antifluorite Sr2Si by GGA-PBEsol -> bulk elastic modulus 31 GPa
VH2 [Fm-3m, no. 225], on the lattice of NbH2 by GGA-PBE -> magnetic moment per atom 0.52 Bohr magnetons per atom
InSc2N3 [I4/mmm, no. 139], +0.75% biaxial strain in the (001) plane by r2SCAN+rVV10 -> atomic volume 11.9 Å^3/atom
CrB-type YSi by r²SCAN -> atomic volume 21.7 Å^3/atom